{"formula": "hydroxylated α-cristobalite SiO2(101) (single silanols, 4.9 OH/nm²)", "case": "band of the Si-O stretch of OH bonded to Si (mixed with the bend of OH bonded to Si; motion of the slab's own bonds; 4 modes per cell) at the reacting site before the step O-H* + HfCp(NMe2)3 → O-Hf(C5H5)(NMe2)2* + HNMe2, 1.6 nm² supercell", "xc": "r2SCAN+rVV10", "remark": "such values missed their lab check in r2SCAN+rVV10", "intensity-weighted band center in the harmonic approximation [cm-1]": 912, "harmonic wavenumber after deuteration (H → D) [cm-1]": 907}
{"formula": "dimerized Si(100) slab (2×1 reconstruction, one terminal H per dimer atom)", "case": "band of the rock of CH3 bonded to C (mixed with the rock of CH2 bonded to C and N; the highest in wavenumber of 4 such; one mode per cell) at the reacting site after the step Si-H* + Hf(NEtMe)4 → Si-Hf(NEtMe)3* + HNEtMe, 1.2 nm² supercell", "xc": "rev-vdW-DF2", "remark": "the product may have lower forms", "harmonic vibrational frequency [cm-1]": 1190}